DFT results

| formula | symmetry | theory | remark | magnetization M [μ_B/atom] |
|---|---|---|---|---|
| PdMn$_2$Cr | #139 | r²SCAN | - | 1.12 |
| HfNi$_2$O$_5$ | #14 | r²SCAN+U | the magnetic order is undecided | 0.12 |